[r2SCAN meta-GGA] Sr₂ZrSnO₆ (I4/m, #87): mean atomic volume = 14 A^3/atom
[r2SCAN+rVV10] YSbTeSe (R3m, #160), at the lattice parameters of YBiTeSe: D(E) averaged from about 0.2 eV below to about 0.2 eV above E_F = 0.467 states/eV per atom, Fermi-surface average of v_F = 4.225 10⁵ m/s